Simulation summary

compound  symmetry  method  theoretical energy difference ΔE (absorption onset minus band gap) [eV]  energy at which direct absorption first reaches 10 per micrometre [eV]  direct absorption coefficient at 589 nm [per μm]  theoretical maximum power conversion efficiency of a 0.5 μm thick solar cell from direct absorption [%]
Cs4RbKSb2  P-6m2, hexagonal  r²SCAN+rVV10 shifted to the HSE06 gap  0.39  1.64  46  17.6
TlFeNpO6  P-31c, trigonal  r²SCAN shifted to the HSE06 gap  0.15  2.98  0.00  9.2
Ba2Ca2Sb2Se  I4/mmm, tetragonal  r²SCAN+rVV10 shifted to the HSE06 gap  0.11  2.02  14  28.2
K3MnN3  C2/m, monoclinic  r²SCAN shifted to the HSE06 gap  0.20  2.78  0.00  9.9
Na3BaSr2BiAs2  Amm2, orthorhombic  r²SCAN+rVV10 shifted to the HSE06 gap  0.34  2.13  9.6  24.8
BaGeRuO5  C2/c, monoclinic  r²SCAN shifted to the HSE06 gap  0.24  2.72  0.013  14.7
skutterudite Co2Ge3Se3  -  r²SCAN shifted to the HSE06 gap  0.20  2.17  7.9  26.4
BaAg6O4  Pnna, orthorhombic  r²SCAN shifted to the HSE06 gap  0.35  2.88  0.00  12.3